DFT results

AgInSe2 (space group R3m); AM05 (remark: doubtful: it includes the strain energy of another functional's geometry); enthalpy of formation: -0.28 eV/atom; vs measured: AgInSe2 (I-42d): formation enthalpy = -241.8 kJ/mol
orthorhombic ordered Pd₂AgAl₀.₅Ga₀.₅ (space group Pmmm), m/n superlattice, m = 2, n = 2; r²SCAN; enthalpy of formation: -0.54 eV/atom